| Formula | Space group | System | Theory | Remark | Result | observed |
|---|---|---|---|---|---|---|
| rhombohedral Pb₂S₃Se₂Zn₃ | No. 160 | - | PBEsol | doubtful | mean electronic relative permittivity 8.355; long-wavelength refractive index (mean over directions) 2.890 | - |
| monoclinic ordered CsAgCdTe₁.₅Se₀.₅ | No. 5 | - | PBEsol | doubtful | mean electronic relative permittivity 7.340; long-wavelength refractive index (mean over directions) 2.709 | - |
| CdGa2Se2 | R-3m | - | r2SCAN | doubtful | mean electronic relative permittivity 11.23; long-wavelength refractive index (mean over directions) 3.352 | - |
| In2AlGaSe4 | P1 | +0.8% biaxial strain in the (001) plane | r2SCAN | - | mean electronic relative permittivity 8.295; long-wavelength refractive index (mean over directions) 2.880 | - |
| Hf2PbSiO8 | Cmm2 | - | PBEsol | doubtful | mean electronic relative permittivity 5.420; long-wavelength refractive index (mean over directions) 2.328 | - |
| Mg4ZnS5 | I4/m | - | EV93 | - | mean electronic relative permittivity 5.641; long-wavelength refractive index (mean over directions) 2.375; birefringence (extraordinary less ordinary index) 0.019 | - |
| triclinic Cd₂SSe₄TeZn₄ | No. 1 | - | r2SCAN+D3(BJ)-ATM | - | mean electronic relative permittivity 6.429; long-wavelength refractive index (mean over directions) 2.535 | - |
| tetragonal Na₃O₈V | No. 121 | - | PBEsol | doubtful | mean electronic relative permittivity 3.203; long-wavelength refractive index (mean over directions) 1.790 | - |
| orthorhombic AlN₃Y₂ | No. 71 | - | r2SCAN+D3(BJ) | - | mean electronic relative permittivity 7.717; long-wavelength refractive index (mean over directions) 2.778 | - |
| orthorhombic BaClO₂Sb | No. 63 | - | r2SCAN | - | mean electronic relative permittivity 3.764; long-wavelength refractive index (mean over directions) 1.940 | - |
| CaBi2SO3 | Cm | - | r2SCAN | - | mean electronic relative permittivity 4.781; long-wavelength refractive index (mean over directions) 2.187 | - |
| CaCl4 | P-1 | - | r2SCAN+D4 | - | mean electronic relative permittivity 3.464; long-wavelength refractive index (mean over directions) 1.861 | - |
| zinc-blende OSr | - | - | PBEsol | - | mean electronic relative permittivity 3.436; long-wavelength refractive index (mean over directions) 1.854; birefringence (extraordinary less ordinary index) 0.000 | OSr (Fm-3m): refractive index = 1.87 (average index); OSr (rock-salt, Fm-3m): electronic permittivity = 3.2 |
| Sc2Al2GeO8 | C2/m | - | r2SCAN+D3(BJ) | - | mean electronic relative permittivity 3.673; long-wavelength refractive index (mean over directions) 1.917 | - |
| pyrochlore Lu₂O₇Ti₂ | No. 227 | at 1.5 GPa | PBEsol | - | mean electronic relative permittivity 6.091; long-wavelength refractive index (mean over directions) 2.468; birefringence (extraordinary less ordinary index) 0.000 | - |
| triclinic ordered Ba₂SnSe₀.₅S₃.₅ | No. 1 | - | PBEsol | doubtful: the cells may differ in a second way, such as a distortion that only some of them made, so their differences needn't come from the stated change | mean electronic relative permittivity 5.384 | - |